DFT results

| crystal | symmetry | case | functional | result |
|---|---|---|---|---|
| Na2Mg2SbAs | Pmma | (110) surface, 6.7 Å film | HSE06 | calculated energy gap 1.2 eV |
| 1T-RhTe2(11-20) slab | - | 9.8 Å thick | PBEsol | average nearest-neighbor distance ⟨d_NN⟩ 2.561 Å; vertical distance between the film's topmost and bottommost nuclei 7.688 Å; minimum interatomic distance 2.520 Å |
| CoNiSi2 | - | (110) film, about 9 Å thick ({110} on the underlying tetragonal axes), with Au for the outermost Co | PBE | work function Φ 4.8 eV |
| Ti4TaNbRu6 | Amm2 | - | PET-OMAD-S (machine-learned potential) | average volume per atom 15 Å3/atom |